First-principles data

PBEsol + non-self-consistent spin-orbit coupling on rescaled r²SCAN geometries gives Re (P63/mmc) (remark: not checked against measurements) a bulk ballistic conductance per area at 300 K (along [11-2-3]) of 0.987 ×10¹⁵ S/m².
RPBE on rescaled r²SCAN geometries gives orthorhombic ZrSi₂ (Cmcm, no. 63) (remark: not checked against measurements) a bulk ballistic conductance per area at 300 K (along [100]) of 0.341 ×10¹⁵ S/m².